DFT results

crystal, system, theory, remark, ¹⁷O NMR quadrupolar coupling parameter C_Q [MHz], quadrupolar asymmetry
a-InGaZnO4 obtained at a quenching rate of 270 K ps⁻¹, "O atom (bonded to 1 In and 3 Ga; 2.96 Å from the defect) at interstitial H (charge -1; as H on metal; nearest metals Ga at 1.5 Å, Zn at 2.5 Å, In at 2.6 Å, Zn at 2.9 Å and In at 3.3 Å)", r²SCAN, such values missed their lab check; a learned potential made the glass; usually not the lowest form at this charge, 3.22, 0.81